DFT results

crystal; symmetry; theory; remark; E_f [eV per atom]
LaGaSe2; P2_1; rMS-RPBEl; -; -1.32
NbMoS4; Amm2; r2SCAN+rVV10; doubtful: it includes the strain energy of another functional's geometry; -1.13
Zr3Ir2RhAl3; P-62m; DFT-PBEsol; -; -0.91
W2Ru3Pt3; P-6m2; SOGGA; -; -0.20
Ta2Nb3C2N3; P-6m2; MACE-MPA-0 (machine-learned potential); -; -0.73
CSi3; Pmmn; DFT-PBEsol; -; 0.14
Ti3S4Se2; P3m1; HSE06+D3(BJ); -; -1.49
TiMnGa; I4mm; RPA@r2SCAN; doubtful: it includes the strain energy of another functional's geometry; -0.37
ordered CaGa2Se2.5S1.5; P1; DFT-r2SCAN; -; -1.22
Li5NCl2; R-3m; rVV10; doubtful: it includes the strain energy of another functional's geometry; -1.29
CoCu4In; F-43m; DFT-r2SCAN; "not the ground state; doubtful"; 0.14
Ta2Nb3N5; P-6m2; DFT (LDA); doubtful: it includes the strain energy of another functional's geometry; -1.57